With HSE06 on r²SCAN geometries, we obtain for an O atom (bonded to 2 Ga and 1 Zn; 2.62 Å from the defect) at interstitial H (charge -1; as H on metal; nearest metals Ga at 1.7 Å, Ga at 2.0 Å, Zn at 2.9 Å, Ga at 2.9 Å and Ga at 3.4 Å) in underdense amorphous InGaZnO₄ of density 5.53 g/cm³ (remark: such values missed their lab check; a learned potential made the glass; usually not the lowest form at this charge; includes a lasting rearrangement of the glass) a C_Q(¹⁷O) of 4.89 MHz.